With rVV10, we obtain for C5H5ClISb (#11) an enthalpy of formation of 0.04 eV/atom.